Calculated properties

HSE06 hybrid DFT run on In₂Ga₂BAs₅ [C2] finished: heat of formation = -0.18 eV/atom
HSE06+D3 run on ScSb₃Se₄Te₂ [Cm], -1% uniaxial strain along [010] finished: volume per atom = 29.0 Å³ per atom
HSE06 hybrid DFT run on Rb4NiO4 [C2/m] finished: maximum site-projected spin moment = 1.020 μB
HISS run on Hf₄Pt₃Au [Pm] finished: calculated energy band gap = 0.00 eV
DFT-LDA run on FeIr₄In₃ [P4/mmm], -1.2% biaxial strain in the (001) plane (remark: doubtful) finished: magnetocrystalline anisotropy K per atom (K > 0 for an easy axis) = 0.639 meV per atom, E_MCA/V (easy axis positive) = 6.725 MJ/m³
EAM (force field) run on Co2Cu3Fe3 [Pm] finished: B_0 = 135 GPa
PBEsol+DMFT run on MnRh₄CuGa₂ [P4/mmm] finished: maximum PM-phase persistent d-shell moment = 3.794 μB, maximum instantaneous local moment of a d shell = 3.928 μB
PET-OMAD-S (machine-learned potential) run on GaIn₃AlN₅ [R3m], -0.75% uniaxial strain along [11-20] finished: total energy per atom referenced to zero strain = 0.430 meV per atom, uniaxial stress σ (positive in tension) = -1.335 GPa
SevenNet-0+D3(BJ) (machine-learned potential) run on Ba₂HgSe₂F₂ [P-4m2] finished: VRH shear modulus G = 18.74 GPa, isotropic Young's modulus in the Voigt–Reuss–Hill (VRH) scheme = 49.24 GPa, C11 = 78.62 GPa, C12 = 27.66 GPa, C13 = 35.59 GPa, C33 = 49.16 GPa
PET-MAD-S 1.6 (machine-learned potential) run on In3Ga4P3Sb4 [R3m], +1.5% uniaxial strain along [0001] finished: total energy per atom referenced to zero strain = 1.880 meV per atom, uniaxial stress σ (positive in tension) = 1.452 GPa
MS0 run on YAlCO [R-3m], -0.8% uniaxial strain along [11-20] finished: calculated energy band gap = 0.87 eV
mBEEF run on GdPd2In3 [P6/mmm] finished: density of states within about 0.2 eV of the Fermi energy = 0.445 states/eV per atom, spin polarization P close to the Fermi level = -14.85 %, maximum site-projected spin moment = 6.941 μB
DFT (PBEsol) run on La₂YIn₃S₆ [C2/m], +2.25% biaxial strain in the (010) plane finished: harmonic mean of the directional hole effective masses = 0.344 mₑ, total energy per atom referenced to zero strain = 6.794 meV per atom, average in-plane stress (tensile positive) = 1.838 GPa
r2SCAN+rVV10 run on ZrVS₃Se [Pm], +0.75% uniaxial strain along [010] finished: net magnetic moment μ = 0.17 Bohr magnetons per atom
v2-sregTM run on EuPd₅ [P6/mmm], on the lattice of EuNi5 finished: density of states within about 0.2 eV of the Fermi energy = 1.491 states/eV per atom, spin polarization P close to the Fermi level = 64.22 %, maximum site-projected spin moment = 6.337 μB
N12 run on Y₃CoAl₃Si₂ [P-62m] finished: volume per atom = 18.0 Å³ per atom
WC run on In5GaP2As4 [P4mm], at 1.5 GPa finished: density of states within about 0.4 eV of the Fermi energy = 0.477 states/eV per atom
r2SCAN meta-GGA run on In₂Ga₂P₃As [Pm], +1.5% biaxial strain in the (001) plane finished: harmonic mean of the directional hole effective masses = 0.163 mₑ, total energy per atom referenced to zero strain = 4.598 meV per atom, average in-plane stress (tensile positive) = 2.137 GPa
r2SCAN meta-GGA run on Cs₄RbAuO₂Te [P4/mmm] finished: density = 4.701 g/cc, average nearest-neighbor distance ⟨d_NN⟩ = 2.753 Å, length of lattice vector a = 6.008 Å, c = 9.528 Å, avg. NN distance at the Te site (12 neighbors) = 4.045 Å
rev-vdW-DF2 run on HfTaSnS6 [P3m1] finished: heat of formation = -1.10 eV/atom
HSE06 hybrid DFT run on Ag₃Te₆BrCl₂ [P1], at 1.5 GPa (remark: doubtful: the average over energy may be far from the value at the Fermi level itself, and can even change the other way) finished: density of states within about 0.4 eV of the Fermi energy = 0.190 states/eV per atom
DFT (PBEsol) run on Ag₂HfWO₆ [R3] finished: heat of formation = -1.93 eV/atom
BEEF-vdW run on La₁₂PdAuIn₄ [P-62m], -0.75% biaxial strain in the (0001) plane finished: volume per atom = 32.5 Å³ per atom
optPBE-vdW run on Sr₃Ag₂Zn₂As₄ [P-3m1], on the lattice of Sr3Ag2Zn2P4 finished: density of states within about 0.4 eV of the Fermi energy = 0.091 states/eV per atom